wurtzite AlN (P63mc), Hf on Al's site next to Zn on Al's site, charge +1, spin 1/2, about Cs symmetry, nucleus: Al with 4 N at 1.87 to 1.90 Å, 1.9 Å from the atom with the most spin, mean of 2 alike by PBEsol on HSE06 geometries (remark: the isotropic part lacks core polarization) -> isotropic ²⁷Al HFCC -15.3 MHz, axial part b of the aluminum-27 hyperfine interaction (A∥ = A_iso + 2b) 0.54 MHz